With r²SCAN, we obtain for tetragonal Pb₂ZrTiO₆ (P4/mmm, #123) a V/N of 13.4 Å³ per atom.
With LDA, we obtain for orthorhombic Y₃NbO₇ (Pnma, #62) an orientationally averaged effective hole mass (harmonic average) of 2.839 m_0.
Calculations on tetragonal WFe₂Pt (I-4m2, #119) with PBEsol yield a net magnetization of 0.74 μB/atom.
With PBEsol, we obtain for cubic Ba₂UNiO₆ (Fm-3m, #225) a bulk modulus B_0 of 129 GPa.
Calculations on orthorhombic Si (Cmcm, #63) with r2SCAN+rVV10 yield a relative energy E_rel (reference: Pm-3m structure) of -0.59 meV per atom.
Calculations on tetragonal Ti₂Fe (I4/mmm, #139) ((110) biaxial strain, ε = +0.5%) with PBEsol yield a V/N of 13.8 Å³ per atom.
Calculations on Hf2PtNiSi4 (Pm) (+1.5% biaxial strain in the (001) plane) with PBEsol yield a V/N of 14.8 Å³ per atom.
With PBEsol, we obtain for orthorhombic Y₂Sc₂InN₅ (Imm2, #44) a V/N of 12.7 Å³ per atom.
With PET-OMAD-S (machine-learned potential), we obtain for rhombohedral KNaSr₂Cl₆ (R3, #146) a V/N of 30.4 Å³ per atom.
With r²SCAN, we obtain for orthorhombic Cu₃InSn₃Bi (Pmm2, #25) (1.5 GPa) (remark: doubtful: the k-mesh, or the interpolation on it, may be too coarse) a density of states N(E) averaged over approximately E_F ± 0.2 eV of 0.329 states/eV per atom.
Calculations on monoclinic TaV₃Co₄Si₄ (Pm, #6) with PET-OMat-S (machine-learned potential) yield a min. optical phonon freq. at Γ (imag. as negative) of 129.9 1/cm.
Calculations on tetragonal Ba₂MgWO₆ (I4/mmm, #139) with HSE06 yield a calculated bandgap of 4.28 eV.
With vdW-DF-cx, we obtain for monoclinic La₄IrO₇ (C2/m, #12) (2 GPa) a V/N of 15.0 Å³ per atom.
Calculations on monoclinic Cu₄ZnCdSn₂S₈ (C2, #5) ((001) biaxial strain, ε = -2%) with PBEsol (remark: doubtful: the gap is so narrow that the bands may be crossed or inverted) yield a calculated bandgap of 0.08 eV.
With PBEsol+DMFT, we obtain for tetragonal CrCu₄Rh₂Pd (P-4m2, #115) a max. long-lived d moment (PM state) of 2.515 Bohr magnetons and a max. d-shell μ_inst of 3.072 Bohr magnetons.
Calculations on tetragonal ordered Rb₀.₅K₀.₅P₃ (P4/mcc, #124) with PBEsol yield a formation energy of 0.16 eV atom⁻¹.
With PET-MAD-S 1.6 (machine-learned potential), we obtain for monoclinic Hg₃SeTe₂ (Cc, #9) a formation energy of -0.22 eV atom⁻¹.
Calculations on orthorhombic ordered Mo₀.₂₅W₀.₇₅Te₂ (Imm2, #44) ((010) biaxial strain, ε = +2%) with rev-vdW-DF2 yield a strain-induced change in total energy of 9.172 meV per atom and a half-trace of the in-plane stress tensor (compression negative) of 2.850 GPa.
With GFN1-xTB (tight binding), we obtain for rhombohedral ordered In₀.₅Ga₀.₅N (R3m, #160) (under +2.4% shear between [11-20] and [1-100]) a strain-induced change in total energy of 1.095 meV per atom and a shear stress τ of 0.992 GPa.
Calculations on rhombohedral Cd₄PbTe₅ (R-3m, #166) (4.5 GPa) with PBEsol yield a V/N of 26.2 Å³ per atom.
With optB86b-vdW, we obtain for tetragonal URhGa₅ (P4/mmm, #123) (+0.8% uniaxial deformation along [100]) a density of states N(E) averaged over approximately E_F ± 0.2 eV of 0.628 states/eV per atom.
With MS0, we obtain for Nb3Ni2 (P63/mmc) a V/N of 16.2 Å³ per atom.
Calculations on tetragonal EuAuTeF (P4/nmm, #129) with r²SCAN yield a calculated bandgap of 0.00 eV.
With r2SCAN+SOC, we obtain for orthorhombic HfRhP (Pnma, #62) a density of states N(E) averaged over approximately E_F ± 0.4 eV of 0.191 states/eV per atom.